DFT-r2SCAN run on HfTiTaN3(11-20) surface (No. 156), 9.2 Å film (remark: doubtful: it includes the strain energy of another functional's geometry) finished: surface energy = 2.57 J/m2
DFT-PBEsol run on rutile WO2(100) surface (No. 136), 10.0 Å film (remark: doubtful: it includes the strain energy of another functional's geometry) finished: surface energy = 1.75 J/m2
DFT-PBE run on InBP2(11-20) surface (No. 160), 5.4 Å film (remark: doubtful: it includes the strain energy of another functional's geometry) finished: surface energy = 0.06 J/m2
PET-MAD-S 1.6 (machine-learned potential) run on alpha-cristobalite GeO2(001) surface (No. 92), 7.3 Å film finished: surface energy = 1.66 J/m2
DFT-PBEsol run on ordered Ga0.5Al0.5P0.5Sb0.5(11-20) surface (No. 160), 8.2 Å film finished: surface energy = 0.63 J/m2
DFT (LDA) run on Cd2HgS2Se(010) surface (No. 8), 6.2 Å film finished: surface energy = 0.46 J/m2
PET-OMAD-S+D3(BJ) (machine-learned potential) run on ordered GaAs0.5Sb0.5(11-20) surface (No. 156), 6.3 Å film finished: surface energy = 0.76 J/m2
DFT-PBEsol run on Li2CaGeO4(100) surface (No. 121), 12.8 Å film finished: surface energy = 1.04 J/m2
DFT-PBEsol run on ordered Hf0.5Zr0.5O2(110) surface (No. 88), 3.6 Å film finished: surface energy = 0.99 J/m2
DFT-PBE run on ordered GaP0.25As0.75(11-20) surface (No. 160), 10.1 Å film finished: surface energy = 0.59 J/m2
DFT (LDA) run on ordered Ga0.5Sc0.5N(11-20) surface (No. 160), 9.9 Å film (remark: doubtful: it includes the strain energy of another functional's geometry) finished: surface energy = 1.67 J/m2
DFT-PBE run on TiCu (P-6m2), (11-20) surface, 5.4 Å film finished: surface energy = 1.52 J/m2
PET-MAD-S 1.6 (machine-learned potential) run on ordered KBeAs0.5P0.5(11-20) surface (No. 187), 3.8 Å film finished: surface energy = 0.53 J/m2
DFT-PBEsol run on rutile VO2 (P42/mnm), (001) surface, 5.4 Å film (remark: doubtful: it includes the strain energy of another functional's geometry) finished: surface energy = 1.31 J/m2
DFT-PBE run on marcasite-type RuAs2(100) surface (No. 58), 10.9 Å film (remark: doubtful: it includes the strain energy of another functional's geometry) finished: surface energy = 1.97 J/m2
DFT-PBEsol run on Ti3Nb3Bi2(10-10) surface (No. 155), 10.8 Å film finished: surface energy = 1.63 J/m2